First-principles data

According to r2SCAN meta-GGA, ordered Au-for-Mo substitution (1 per 16 Mo sites) in molybdenum (No. 229) (Mo15Au cell in Pm-3m, no net charge) (remark: good to about 1 Å³) has a (V_alloy − V_host) per Au atom of 1.9 Å^3.

According to PBE0-D3(BJ) on r2SCAN+rVV10 geometries, one He atom in amorphous phase of GeSe2 (remark: not checked against measurements; a learned potential made the glass) has an energy of solution at the energetically preferred site (w.r.t. the free gas, negative means bound, median of 5 model cells) of -0.03 eV.

According to HSE06 hybrid DFT, N on O's site in HfO2 (Pca21) (on the O site with 3 Hf neighbours at a mean 2.10 Å, net spin 1 μB at charge +4 and 0 μB at charge +3) (remark: it has rearranged away from the named sites; one charge is never the lowest (negative U)) has a (4+/3+) CTL above the VBM of 0.93 eV and a (4+/3+) CTL below the CBM of 5.16 eV.

According to RPBE//rev-vdW-DF2, the reaction HCOOH* → COOH* + H* on Ir(211) precovered with 12.8 F per nm² (1.09 nm² cell) (remark: the layer rearranges into a higher form than its reference, and a lower one may exist; the clean surface's value is doubtful) has a coverage-induced shift of the transition-state energy from its clean-surface value, both relative to the gas phase of 1.90 eV.

At the optB88-vdW on rev-vdW-DF2 geometries level, an ordered monolayer of the thiol C2H6S (R-SH → RS* + ½ H2, R = ethyl) on (111) face of bare platinum (remark: this kind of calculation missed its lab check) shows a molecular areal density of lowest energy per molecule (candidates 3.75, 4.28 and 5) of 3.75 molecules/nm².

At the r2SCAN+rVV10 level, the reaction H2 → H* + H* (dissociative adsorption) on adsorbate-free Cu(100) (periodic surface cell, 1.01 nm²) shows a ΔE_ZPE of the intrinsic activation barrier (adsorbed state → TS) of -0.09 eV, a zero-point energy correction to the transition-state energy relative to the separated reactants of -0.01 eV, a zero-point correction to E_ads before reaction of 0.07 eV and a zero-point correction to ΔE_rxn, from the separated reactants to the product of -0.05 eV.

At the r2SCAN+rVV10//rev-vdW-DF2 level, the reaction 5 MoO2Br2(g) + 8 SiHCl3(g) + 18 H2(g) → Mo5Si3(s) + 5 SiBr2(g) + 24 HCl(g) + 10 H2O(g) (remark: this method missed its lab check, putting depositions too far uphill) shows an electronic reaction energy ΔE_r of 19.06 eV, a Gibbs free energy change at 200 °C for gaseous reactants and products each at 1 bar of 14.03 eV, a Gibbs free energy change at 300 °C for gaseous reactants and products each at 1 bar of 12.67 eV and a Gibbs free energy change at 400 °C for gaseous reactants and products each at 1 bar of 11.36 eV.

According to LAK on r2SCAN geometries, a Zn atom (bonded to 5 O; 3.54 Å from the defect) at interstitial H (charge +1; as a hydroxyl; nearest metals Zn at 2.4 Å, In at 2.7 Å, In at 2.7 Å, In at 2.8 Å and Zn at 2.9 Å) in non-crystalline In–Ga–Zn oxide with [In]:[Ga]:[Zn] = 2:1:2 (remark: such values missed their lab check; a learned potential made the glass) has a C_Q(⁶⁷Zn) of 36.0 MHz.

At the PBEsol ΔSCF on HSE06 geometries level, an added F atom (bonded to 1 Al at 1.70 Å; 0.9 Å into the amorphous Al2O3 from the interface) at an As dangling bond (backed by one As, one Ga and one In) with added F (charge -2; at the interface) in a stack of Al2O3 on As-terminated In0.5Ga0.5As(001) (remark: atoms' shifts narrowly missed their lab check; one small model of the interface; the alloy is an ordered stand-in; the passivant doesn't stay bonded at the defect; the defect has rebonded away from its first site) shows a fluorine 1s core-electron binding energy (ref. In0.5Ga0.5As VBM, single-line experimental calibration) of 683.53 eV.

At the LAK on r2SCAN geometries level, an O atom (bonded to 1 In, 1 Ga and 2 Zn; 3.49 Å from the defect) at an O vacancy (charge 0; the missing O was bonded to 2 Ga; nearest metals Ga at 1.7 Å, Ga at 1.7 Å, Zn at 2.7 Å, Ga at 2.9 Å and Zn at 3.1 Å) in non-crystalline In–Ga–Zn oxide with [In]:[Ga]:[Zn] = 1:4:1 (remark: such values missed their lab check; a learned potential made the glass) shows a ¹⁷O quadrupolar coupling constant C_Q of -1.90 MHz.

At the ωB97M-V//ωB97X-D3(BJ) level, the gas-phase dissociation YCl3(thf) → YCl3 + THF (thf: tetrahydrofuran) (remark: not checked against measurements) shows a BDE(0 K) of 1.60 eV.

At the r2SCAN meta-GGA level, wurtzite ZnS containing 4.17 at.% magnesium relative to total cations (stress-free, single Zn46Mg2S48 special quasirandom structure, collective polarization reversal through the hexagonal-BN-like intermediate) (remark: the same calculation in r2SCAN+rVV10 missed its lab check; real films switch at far lower fields) shows a forward intrinsic coercive field (maximum-slope estimate from the switching path) of 30.7 MV/cm and an intrinsic coercive field from max. dE/dP along the path, backward switching of 30.7 MV/cm.

According to r2SCAN meta-GGA, Sn substituting for Hf in amorphous Hf41Si11N48 (avg. over sites) (remark: a learned potential made the glass) has a net Bader charge of Sn of 1.10 e, a volume of the Bader basin of Sn of 17.6 Å^3, an on-site magnetic moment of Sn of 0 Bohr magnetons and a NN distance around Sn of 2.16 Å.

According to r2SCAN on HSE06 geometries, a beryllium interstitial defect (Be_i) in diamond cubic silicon (No. 227) (charge +1, spin 1/2, about D3d symmetry, nucleus: Si with 4 Si at 2.35 to 2.37 Å, 4.47 Å from the atom with the most spin, mean of 6 alike) has a Voronoi atomic spin population ρ of 0.005 electrons.

According to transition-state theory with Eckart tunneling on PBE0-D3(BJ)//ωB97X-D3(BJ), the gas-phase protolysis Mo((CH3)3CN)2Cl2 + HCOOH → Mo((CH3)3CN)2(HCOO)Cl + HCl (remark: the same calculation in ωB97M-V missed its lab check on rates; a lower saddle may exist) has a log₁₀[k_∞(100 °C)/(cm³ molec⁻¹ s⁻¹)] of -18.7, a log₁₀[k_∞(200 °C)/(cm³ molec⁻¹ s⁻¹)] of -18.0, a log₁₀[k_∞(300 °C)/(cm³ molec⁻¹ s⁻¹)] of -17.4 and a log₁₀[k_∞(400 °C)/(cm³ molec⁻¹ s⁻¹)] of -17.0.

According to r2SCAN meta-GGA, a complex of a hafnium atom occupying an indium lattice site and the oxygen self-interstitial (Hf_In–O_i) in IGZO (No. 10) (ordered cation arrangement, at the In site with 6 O nearest neighbours, mean distance 2.19 Å, net magnetization 1 μB in charge state +2 and 0 μB in charge state +1) (remark: one charge would lose its carrier to a band; from an extrapolated curve; such barriers missed their lab check, and real ones can be far lower) has a Marcus electron-capture barrier, q = +2 of 0.29 eV, a classical activation energy for hole capture at charge +1, from the CC diagram of 0.45 eV and a hole capture barrier from Marcus theory (initial charge state +1) of 0.47 eV.

At the PBEsol ΔSCF on HSE06+D3(BJ) geometries level, an S atom (bonded to 3 Hf at 2.48 to 3.02 Å; 0.6 Å from the defect's centre; 0.5 Å into the amorphous HfO2 from the interface) at an O vacancy (charge 0; 1.1 Å into the amorphous HfO2 from the interface) in a stack of a-HfO2 on monolayer MoS2 (remark: atoms' shifts narrowly missed their lab check; one small model of the interface; includes a wider rearrangement of the stack; atoms move off their sites; includes this model's interface dipole) shows a S 2p binding-energy shift relative to the defect-free monolayer MoS2 mean line of -2.14 eV, an initial-state part of the S 2p shift (relative to the mean line inside the monolayer MoS2 without the defect) of -2.57 eV and a final-state (screening) part of the S 2p shift (relative to the mean line inside the monolayer MoS2 without the defect) of 0.43 eV.

According to RPBE//r2SCAN+rVV10, the (0001) surface of GaN with an F : top-Ga ratio of 3 : 4, loaded with 3.8 HF/nm² (1.05 nm^2 surface supercell) (remark: a rebuilt layer, which a real surface needn't reach; the polar slab has an unscreened field) has a vacuum level offset between the modified and unmodified surfaces (modified minus unmodified), referenced to the bulk-like region of the slab of -0.75 eV.

At the r2SCAN+rVV10 level, the reaction PH3(g) → PH2* + H* (dissociative adsorption) at the two atoms of one dimer (bare C and bare C) on otherwise H-saturated diamond(001)-2×1 slab (periodic surface cell, 1.01 nm²) shows a d(P–C) at the TS (bond formed) of 3.90 Å, a d(H–C) at the TS (bond formed) of 1.49 Å, a d(P–H) at the TS (bond cleaved) of 1.61 Å and a lower bound on the imaginary frequency of the transition state of 1051 cm⁻¹.

At the DLPNO-CCSD(T)/CBS//B3LYP-D4 plus ωB97M-V/SMD solvation level, the aqueous cleavage of the Si-H bond of SiH2(CH3)-H (a cluster model of hydrogen-rich SiC or SiCO) by F⁻ (3 further explicit waters, etchant at 1 mol/L, associative path) (remark: this method missed its lab check) shows a complexation free energy at 25 °C (reactant complex minus separated reactants) of 32.1 kJ/mol, an activation free energy from the separated reactants to the first transition state (Si–F bond formation) at 25 °C of 80.7 kJ/mol, a relative Gibbs energy of the intermediate adduct (25 °C, separated reactants taken as zero) of 71.5 kJ/mol, a relative Gibbs energy of TS2 (Si-H cleavage and H transfer, 25 °C, separated reactants = 0) of 116.3 kJ/mol and a ΔG_PC relative to isolated reactants (T = 25 °C) of -13.6 kJ/mol.

At the LAK on r2SCAN geometries level, an H atom (neighbours In at 1.73 Å (which has 5 O), In at 2.03 Å (5 O), Ga at 2.16 Å (5 O); nearest O at 2.41 and 2.46 Å) at an O vacancy with one H 4.2 Å away (charge 0; as H on metal; the missing O was bonded to 2 In and 1 Ga; the metals nearest to the vacant site are Ga at 1.9 Å, Zn at 1.9 Å, Zn at 2.3 Å, In at 3.1 Å and Ga at 3.8 Å) in non-crystalline In–Ga–Zn oxide with [In]:[Ga]:[Zn] = 1:3:2 (remark: not checked against measurements; a learned potential made the glass; this form is never the stable one in HSE06) shows a one-third of the trace of the ¹H hyperfine tensor of 5.8 MHz, a smallest-magnitude principal value of the ¹H hyperfine tensor of 5.0 MHz, an intermediate-magnitude principal value of the ¹H hyperfine tensor of 5.1 MHz and a ¹H HFCC (largest-magnitude principal component) of 7.3 MHz.

At the HISS level, a Ga vacancy near the HfO2/GaAs(110) interface (5.0 Å into the GaAs from interface 2, the lower (110) face of GaAs against HfO2, at a site bonded to 4 As, Fermi level at the VBM of GaAs, against α-Ga) (remark: one site in one model; a hybrid's energy for a metal is a doubtful reference; not checked against measurements) shows a ΔH_f (q = -2) of 5.37 eV and a ΔH_f (q = -3) of 6.32 eV.

At the HSE06 hybrid DFT level, an interstitial C atom close to the interface between Al2O3 and 4H-SiC(0001) (1.1 Å into the amorphous Al2O3 from interface 1, the Si face, (0001), of 4H-SiC against Al2O3, bonded to 1 Al + 2 O at charge +2, bonded to 3 Al + 1 O at charge -2, Fermi level at the VBM of 4H-SiC, against graphite) (remark: one site in one model; includes a wider rearrangement of the stack; the defect moves or rebonds away from this site; not converged with the cell's size; its depth differs with its charge; not checked against measurements) shows a ΔH_f (q = -2) of 8.62 eV.

At the r2SCAN meta-GGA level, polar orthorhombic (Pca21) HfO2 with Na on 6.25% of the cation sites and compensating vacancies on 4.69% of the O sites (stress-free, one quasi-random Hf30Na2O61 cell) shows a tr(ε^S)/3 (static, relative) of 24.2, an ε_11^S (static, a = long axis) of 20.4, an ε_22^S (static) of 23.4 and a static k value along the polar c axis at fixed strain of 29.0.